Computed values

C16H14F3NO3 (P-1) / r²SCAN+rVV10 / electrons per atom (filled shells, N 2p) 3.2 / band centre from the valence band top (filled shells, N 2p) -4.41 eV / electrons per atom (filled shells, F 2p) 5.1 / band centre from the valence band top (filled shells, F 2p) -6.88 eV
FeCoMg$_{14}$O$_{16}$ (P4/mmm, no. 123) / r²SCAN+U / electrons per atom (filled shells, Co 3d) 7.2 / band centre from the valence band top (filled shells, Co 3d) -3.45 eV / electrons per atom (filled shells, Fe 3d) 6.2 / band centre from the valence band top (filled shells, Fe 3d) -3.36 eV / electrons per atom (filled shells, O 2p) 5.5 / band centre from the valence band top (filled shells, O 2p) -3.87 eV
Zr3Co2RhGa3 (P-62m) / r2SCAN meta-GGA / electrons per atom (filled shells, Ga 4s) 1.1 / band centre from the Fermi level (filled shells, Ga 4s) -6.97 eV / electrons per atom (filled shells, Ga 4p) 2.3 / band centre from the Fermi level (filled shells, Ga 4p) -2.83 eV
MnRbSe$_2$ (I$\bar{4}$m2, no. 119) / r²SCAN+rVV10 / electrons per atom (filled shells, Rb 4p) 6.0 / band centre from the Fermi level (filled shells, Rb 4p) -10.89 eV / electrons per atom (filled shells, Mn 3d) 5.3 / band centre from the Fermi level (filled shells, Mn 3d) -3.04 eV / electrons per atom (filled shells, Se 4p) 4.9 / band centre from the Fermi level (filled shells, Se 4p) -2.17 eV
Sr$_5$B$_3$O$_9$Br (C222$_1$, no. 20) / r2SCAN meta-GGA / electrons per atom (filled shells, B 2p) 1.0 / band centre from the valence band top (filled shells, B 2p) -3.99 eV / electrons per atom (filled shells, O 2p) 5.1 / band centre from the valence band top (filled shells, O 2p) -2.34 eV / electrons per atom (filled shells, Br 4p) 5.7 / band centre from the valence band top (filled shells, Br 4p) -2.20 eV
AlGa$_4$In$_3$Sr$_2$ (P$\bar{4}$m2, no. 115) / r2SCAN meta-GGA / electrons per atom (filled shells, Ga 4p) 2.4 / band centre from the Fermi level (filled shells, Ga 4p) -3.14 eV / electrons per atom (filled shells, Al 3p) 2.0 / band centre from the Fermi level (filled shells, Al 3p) -3.58 eV
Ca$_4$PS$_2$ (Cmcm, no. 63) / r²SCAN+rVV10 / electrons per atom (filled shells, P 3p) 4.9 / band centre from the Fermi level (filled shells, P 3p) -2.71 eV / electrons per atom (filled shells, S 3p) 5.4 / band centre from the Fermi level (filled shells, S 3p) -4.66 eV
C$_8$H$_8$Br$_2$O$_6$ (P2$_1$/c, no. 14) / r²SCAN+rVV10 / electrons per atom (filled shells, C 2p) 2.4 / band centre from the valence band top (filled shells, C 2p) -4.94 eV / electrons per atom (filled shells, H 1s) 0.4 / band centre from the valence band top (filled shells, H 1s) -6.80 eV / electrons per atom (filled shells, O 2p) 4.7 / band centre from the valence band top (filled shells, O 2p) -3.92 eV